Calculated properties

Q: What does vdW-DF-C09 give for a sheet of SnTiSe4 in C2/m, No. 12 (4 ML)?
A: The density of states within about 0.2 eV of the Fermi level is 0.332 states/eV per atom.

Task: estimate the DFT-LDA result for a (110) film of GaZnPdRh (slab thickness of about 8 Å) (remark: doubtful).
Answer: density of states within about 0.2 eV of the Fermi level 0.384 states/eV per atom

Task: estimate the r2SCAN+rVV10 result for a sheet of NbS2 in R-3m, No. 166 (2 ML).
Answer: density of states within about 0.2 eV of the Fermi level 0.611 states/eV per atom

Task: estimate the DFT (PBEsol) result for Sn4SbP2 in R-3m, No. 166 (remark: doubtful).
Answer: density of states within about 0.2 eV of the Fermi level 0.383 states/eV per atom

Task: estimate the MGGAC result for PtLa2As in Cmcm, No. 63.
Answer: density of states within about 0.2 eV of the Fermi level 0.696 states/eV per atom

Task: estimate the DFT (r2SCAN) result for Ni3Ru5(11-20) surface in P-6m2, No. 187 (t_film = 6.6 Å).
Answer: density of states within about 0.2 eV of the Fermi level 1.555 states/eV per atom

Q: What does DFT (PBEsol) give for AlNi2Nb in P63/mmc, No. 194?
A: The density of states within about 0.2 eV of the Fermi level is 0.595 states/eV per atom, the shear modulus (Hill average) is 91.38 GPa, the Young's modulus (Hill average) is 237.4 GPa, the elastic constant C11 is 327.0 GPa, the elastic constant C12 is 134.5 GPa and the elastic constant C13 is 119.2 GPa.

Task: estimate the v2-sregTM result for In2Ni2Ca(100) surface in I4/mmm, No. 139 (t_film = 8.6 Å).
Answer: density of states within about 0.2 eV of the Fermi level 0.675 states/eV per atom

Q: What does hybrid DFT (HSE06) give for ZnSc2Mg(110) surface in P4mm, No. 99 (t_film = 8.9 Å)?
A: The density of states within about 0.2 eV of the Fermi level is 0.621 states/eV per atom.

Task: estimate the DFT (PBEsol) result for the (101) surface of V8Mo in I4/mmm (11.3 Å film).
Answer: density of states within about 0.2 eV of the Fermi level 1.343 states/eV per atom

Task: estimate the rev-vdW-DF2 result for the (100) surface of TiRhSi in Pnma (9.3 Å film).
Answer: density of states within about 0.2 eV of the Fermi level 0.694 states/eV per atom

Q: What does DFT-LDA give for MoTa(001) surface in Pmmm, No. 47 (t_film = 11.4 Å)?
A: The density of states within about 0.2 eV of the Fermi level is 0.767 states/eV per atom.

Task: estimate the mBEEF result for the (010) surface of La2AgSi in P21/m (6.6 Å film).
Answer: density of states within about 0.2 eV of the Fermi level 1.014 states/eV per atom

Q: What does vdW-DF2 give for SnPt4(101) surface in I4/m, No. 87 (t_film = 10.2 Å)?
A: The density of states within about 0.2 eV of the Fermi level is 0.888 states/eV per atom.

Q: What does HSE03 give for Sn2In3PdCa3(10-10) surface in P-62m, No. 189 (t_film = 19.6 Å) (remark: doubtful)?
A: The density of states within about 0.2 eV of the Fermi level is 0.396 states/eV per atom.

Q: What does N12 give for LaCuRhGe2 in I-4m2?
A: The density of states within about 0.2 eV of the Fermi level is 0.724 states/eV per atom.